Simulation summary

compound  symmetry  case  functional  remark  top zone-centre optical mode [cm-1]
Mg5SSe4  I4/mmm  +0.75% (001) biaxial strain  PBEsol  without LO-TO splitting  322
WC-type molybdenum mononitride  P-6m2  -  HSE06  without LO-TO splitting  523
Sn3Ge3Se2Te4  Cm  at 1.5 gigapascals  rVV10  without LO-TO splitting  161
BiIn4Sb3  I4mm  at 1 gigapascals  r²SCAN  without LO-TO splitting  157
W2TiMoTe8  P-6m2  +1.5% uniaxial strain along [11-20]  rVV10  without LO-TO splitting  266
Li2KCsO2  Cm  using the CsKIn2O2 cell parameters  HSE06  without LO-TO splitting  562
NaBC  P6_3/mmc  -1.5% (0001) biaxial strain  LDA  without LO-TO splitting  1162
MoIr4Al5  P4/mmm  -  PBEsol  without LO-TO splitting  446
BiCuAg  I4mm  -  PBEsol  doubtful: differences from other cells or methods may come from unequal k-meshes, smearings or other settings; without LO-TO splitting  148
CdGaAlSeS2Te  P1  -  PET-OMat-S+D3(BJ) (machine-learned potential)  without LO-TO splitting  431
LuYTl2Te3S  Pm  on the lattice of LaYTl2Te3S  PBEsol  without LO-TO splitting  221
SnAgP  R3m  -  r²SCAN  without LO-TO splitting  383